Computed values

Q: What does DFT-PBEsol give for diffusion of the Si self-interstitial along the Σ9 (221)[1-10] symmetric tilt grain boundary in fluorite CoSi2 (remark: not checked against measurements; the defect's lowest form includes an antisite, and might come apart)?
A: The defect segregation energy with respect to bulk CoSi2 (negative = bound) is -0.64 eV.

Task: estimate the DFT-r2SCAN result for diffusion of the Si self-interstitial along the coincidence interface of Si-terminated CoSi2(111) with bcc Ta(110) (coincidence lattice with 5:8 surface cells, θ = 24.7°, ε(Ta) = 0.5%, -1.5%) (remark: this method missed its lab check; an idealized interface; metastable, as the host can rebuild around the defect; the defect's lowest form includes an antisite, and might come apart).
Answer: defect segregation energy with respect to bulk CoSi2 (negative = bound) -0.22 eV

Task: estimate the DFT-r2SCAN result for diffusion of the Co vacancy along the coincidence interface of Si-terminated CoSi2(111) with N-terminated WC-type TaN(0001) (near-coincidence 7:12 cell, rotated through 10.9°, TaN layer under -2.2% and -2.2% in-plane strain) (remark: this method missed its lab check; an idealized interface; a lower structure may exist; the clean interface may be only metastable).
Answer: defect segregation energy with respect to bulk CoSi2 (negative = bound) -1.28 eV